Calculated properties

compound  symmetry  system  method  remark  surface energy [J/m2]
rhombohedral Ca8Ga12O25(O2)  R3m, #160  (01-12) facet  r2SCAN meta-GGA  may be polar  1.29
monoclinic CuCdZnTe3(20-1) surface  C2/m, #12  -  r²SCAN+rVV10  -  0.35
monoclinic Os4ZnGa6Si(130) surface  P2, #3  -  r2SCAN meta-GGA  may be polar  1.76
triclinic Ca17CuMo5ReO36(012) surface  P1, #1  -  r2SCAN meta-GGA  -  0.98
LiCaCu2Al2  Cmmm  (110) surface  GGA-PBEsol  -  1.12
HfV2N3  Immm  (011) surface  r2SCAN meta-GGA  -  2.20
tetragonal MnAlSi2(001) surface  P4/nmm, #129  treated as non-magnetic  r2SCAN meta-GGA  -  0.18
rhombohedral bismuth nickel oxide (BiNiO3)  R3, #146  (0001) facet  r²SCAN+U  -  0.63
monoclinic Ta29AsN50(111) surface  Cm, #8  -  r2SCAN meta-GGA  -  1.64
hexagonal Zr2Co3Al(0001) surface  P6_3/mmc, #194  -  r2SCAN meta-GGA  -  2.15
rhombohedral Zr3B4C(01-15) surface  R-3m, #166  -  r2SCAN meta-GGA  -  2.84
tetragonal Lu2MgHfAs4(100) surface  I4/mmm, #139  -  r2SCAN meta-GGA  -  0.67
ThGe  P63/mmc  (20-21) surface  r2SCAN meta-GGA  -  1.31
Ir2Cu3Ge2  Ibam  (010) surface  r2SCAN meta-GGA  -  1.06
orthorhombic Hf3Pt2CuInSn2(051) surface  Imm2, #44  -  r2SCAN meta-GGA  may be polar  1.87
orthorhombic AcPbGe(131) surface  Cmcm, #63  -  r2SCAN meta-GGA  -  0.61
Li2CuPSe4  I-4  (001) surface  r2SCAN meta-GGA  may be polar  0.85
rhombohedral KTiO(OH)3(3-1-21) surface  R-3, #148  -  r2SCAN meta-GGA  perhaps lowered by a distortion  0.31
monoclinic Sc7Ti22TaW3N33(001) surface  Cm, #8  -  r2SCAN meta-GGA  -  2.05
Ti7WCu8P12  Pm  (100) surface  r2SCAN meta-GGA  -  1.02
Ni2IrPt  R-3m  (0001) surface  r2SCAN meta-GGA  -  1.91
rhombohedral YInO2(10-17) surface  R-3m, #166  -  r²SCAN+rVV10  -  0.26
tetragonal TiBe8Ge7P16(112) surface  P-4, #81  -  r2SCAN meta-GGA  -  1.15
orthorhombic Ba2In2Se5(101) surface  Pna2_1, #33  -  r²SCAN+rVV10  perhaps lowered by a distortion  0.51